Calculations on Al3Sc3Si2Zn [No. 189] with PET-OMat-S (machine-learned potential) yield an elastic constant C44 of 68.02 GPa, a Hill-averaged Poisson ratio of 0.262, an aggregate compressional wave velocity VP of 6.707 km/s, a transverse sound velocity vt of the polycrystalline aggregate of 3.807 km/s and a ΘD (elastic) of 486.8 K. Calculations on Hg7SeTe6 [No. 160] with DFT-PBEsol yield an elastic constant C44 of 12.10 GPa, a Hill-averaged Poisson ratio of 0.354, an aggregate compressional wave velocity VP of 2.784 km/s, a transverse sound velocity vt of the polycrystalline aggregate of 1.324 km/s and a ΘD (elastic) of 137.3 K. With DFT-PBEsol, we obtain for BrCl3CsMgRb [No. 107] an elastic constant C44 of 4.68 GPa, a highest Γ-point phonon frequency of the simulation cell of 257.7 1/cm, a mixing energy relative to RbCsMgCl4 and RbCsMgBr4 in the I4mm structure of -8.800 meV per atom, a Hill-averaged Poisson ratio of 0.291, an aggregate compressional wave velocity VP of 3.026 km/s and a transverse sound velocity vt of the polycrystalline aggregate of 1.643 km/s. With PET-OMat-S (machine-learned potential), we obtain for CsKLiP [No. 160] an elastic constant C44 of 3.15 GPa and a Hill-averaged Poisson ratio of 0.211. Calculations on AgSnY2 [No. 225] with DFT-PBEsol yield an elastic constant C44 of 41.90 GPa, an intraband plasma frequency ωp (isotropic average) of 2.867 eV, a bulk resistivity × MFP, directional mean of 21.87 10⁻¹⁶ Ω m², a Hill-averaged Poisson ratio of 0.338, an aggregate compressional wave velocity VP of 3.973 km/s and a transverse sound velocity vt of the polycrystalline aggregate of 1.964 km/s. With PET-OMat-S (machine-learned potential), we obtain for PbSiSn2 [No. 156] an elastic constant C44 of 16.41 GPa, a Hill-averaged Poisson ratio of 0.290, an aggregate compressional wave velocity VP of 3.288 km/s, a transverse sound velocity vt of the polycrystalline aggregate of 1.788 km/s and a ΘD (elastic) of 183.8 K. Calculations on Ni2Si2V [No. 139] with DFT-HSE06 yield an elastic constant C44 of 71.92 GPa and a largest atomic spin magnetic moment of 1.349 Bohr magnetons. Calculations on Pd6WZn [No. 123] with MACE-MPA-0 (machine-learned potential) yield an elastic constant C44 of 102.9 GPa, a Hill-averaged Poisson ratio of 0.305, an aggregate compressional wave velocity VP of 4.898 km/s, a transverse sound velocity vt of the polycrystalline aggregate of 2.592 km/s and a ΘD (elastic) of 348.8 K. Calculations on LiGaSe2 [P3m1] with PET-OMat-S (machine-learned potential) yield an elastic constant C44 of 7.64 GPa, a Hill-averaged Poisson ratio of 0.298, an aggregate compressional wave velocity VP of 3.443 km/s, a transverse sound velocity vt of the polycrystalline aggregate of 1.845 km/s and a ΘD (elastic) of 212.2 K. With PET-OMat-S (machine-learned potential), we obtain for CCoV2 [No. 160] an elastic constant C44 of 44.63 GPa, a Hill-averaged Poisson ratio of 0.329, an aggregate compressional wave velocity VP of 6.757 km/s, a transverse sound velocity vt of the polycrystalline aggregate of 3.412 km/s and a ΘD (elastic) of 514.0 K. With DFT-PBEsol, we obtain for BaSrGa2Al2 [P4mm] an elastic constant C44 of 26.10 GPa, an intraband plasma frequency ωp (isotropic average) of 2.519 eV, a Drude ħω_p (ab-plane component) of 2.947 eV, a ħω_p,c of 1.290 eV, a bulk resistivity × MFP, directional mean of 46.89 10⁻¹⁶ Ω m² and a bulk resistivity × MFP, basal plane of 35.80 10⁻¹⁶ Ω m². Calculations on AsCs2Rb [No. 225] with DFT-PBEsol yield an elastic constant C44 of 11.93 GPa and a Hill-averaged Poisson ratio of 0.357.